Simulation summary

orthorhombic Hf2TiCo2Si3 (Cmcm, #63) by DFT-r2SCAN → shear modulus μ 109 GPa, E-modulus 270 GPa
AuAs2 (C2/c) by DFT-r2SCAN → shear modulus μ 23 GPa, E-modulus 61 GPa